Calculated properties

Compound & Space group & Functional & Theoretical energy gap [eV] \\
\hline
PtS4Zr & P2/c & HSE03+SOC & 1.72 \\